At the PBEsol ΔSCF on r2SCAN+rVV10 geometries level, a surface In atom (bonded to 5 O; 1.5 Å below the adsorbate-free surface's top heavy atom) beside the adsorbed product of the step O-InMe2* + H2O → O-InMe(OH)* + CH4 (earlier: InMe3 binds at O-H and loses Me as CH4) on hydroxylated bixbyite In2O3(111), with 3.4 bridging OH per nm² (coverage 0.56 per nm²) (remark: its lab check passed, but had no case like this; its calibration, in a metal, may not carry over; the product may have lower forms) shows an In 3d5/2 core ionization energy (relative to the vacuum level of the surface with no adsorbate, calibrated using one experimental peak) of 448.67 eV. According to PBEsol ΔSCF on r2SCAN+rVV10 geometries, a surface In atom (bonded to 3 P, and to F of the adsorbate; 0.3 Å below the adsorbate-free surface's top heavy atom) beside the adsorbed product of the step WF6 → WF5* + F* on bare InP (110) substrate (adsorbate coverage of 0.68 per nm²) (remark: its lab check passed, but had no case like this; its calibration, in a metal, may not carry over; the product may have lower forms) has an In 3d5/2 core ionization energy (relative to the vacuum level of the surface with no adsorbate, calibrated using one experimental peak) of 449.04 eV. At the HSE06 ΔSCF on r2SCAN+rVV10 geometries level, an In atom (in C6H15InN; bonded to 2 C, and to 2 O of the surface) of the adsorbed product of the step O-H* + InMe2(dmp) → O-InMe(dmp)* + CH4 (dmp = 3-dimethylaminopropyl) on hydroxyl-terminated wurtzite ZnO(0001) with bridging OH at a surface density of 5.6 nm⁻² (adsorbate coverage of 0.92 per nm²) (remark: its lab check passed, but had no case like this; the slab has an unscreened polarization field; the slab's own field lowers the top's lines by roughly 0.2 eV against the substrate's; its calibration, in a metal, may not carry over; the product may have lower forms) shows an In 3d5/2 core ionization energy (relative to the vacuum level of the surface with no adsorbate, calibrated using one experimental peak) of 447.38 eV. At the HSE06 ΔSCF on r2SCAN+rVV10 geometries level, an In atom (in C2H6In; bonded to 2 C, and to 2 O of the surface) of the adsorbed product of the step O-H* + InMe3 → O-InMe2* + CH4 on GaAs(110), with one OH on each top Ga and one H on each top As (coverage 0.74 per nm²) (remark: its lab check passed, but had no case like this; the surface is metastable, as it has a lower form; its calibration, in a metal, may not carry over; the product may have lower forms) shows an In 3d5/2 core ionization energy (relative to the vacuum level of the surface with no adsorbate, calibrated using one experimental peak) of 448.85 eV.